DFT results

Within ωB97X-D3(BJ), the gas-phase formation of Ni(CH₂CHCH₂)Cl and Si(CH₂CHCH₂)(CH₃)₃ from Ni(CH₂CHCH₂)₂ and SiCl(CH₃)₃ via ligand exchange is found to have a Ni-Cl distance (new bond in the first product) of 2.08 Å, a Ni-Cl Mayer bond order (new bond in the first product) of 0.92, a Hirshfeld charge on the Ni in the first product of 0.16 e, a Si-C distance (new bond in the second product) of 1.89 Å, a Si-C Mayer bond order (new bond in the second product) of 1.03 and a Hirshfeld charge on the Si in the second product of 0.39 e.
Hf on Al's site in rhombohedral LaAlO3 (space group R-3c) (in its lowest form at each charge) was studied in HSE06 (remark: rough, as the host's stress is far from linear; not checked against measurements), where its lowest principal value of the elastic dipole (positive if it expands the crystal) (charge +1, Fermi level at the valence band top) equals 18.7 eV, its middle principal value of the elastic dipole (positive if it expands the crystal) (charge +1, Fermi level at the valence band top) equals 20.7 eV and its highest principal value of the elastic dipole (positive if it expands the crystal) (charge +1, Fermi level at the valence band top) equals 20.7 eV.
cerium substituting for zinc at the 180-degree domain wall on (213̄0) in wurtzite ZnO (an IDB* broken by a kink at every 2.5 cells, which steps forward by shifting these kinks along, carrying one defect of charge +2 on every 89 Å² of wall) was studied in r2SCAN+rVV10 (remark: one structure has almost no gap), where its shortest bond of Ce (at its best place at the wall) equals 2.11 Å, its Bader charge of Ce (at its best place at the wall) equals 2.31 e, its shortest bond of Ce (in its preferred domain) equals 2.12 Å and its Bader charge of Ce (in its preferred domain) equals 2.30 e.
Zr on Al's site next to a vacancy of Al in wurtzite AlN (space group P63mc) (charge 0, spin 1, about Cs symmetry, nucleus: Zr with 5 N at 1.95 to 2.57 Å, part of the defect, 4.27 Å from the atom with the most spin) was studied in PBEsol on HSE06 geometries (remark: the isotropic part lacks core polarization), where its axial ⁹¹Zr hyperfine coupling b (A∥ = a + 2b) equals -0.73 MHz.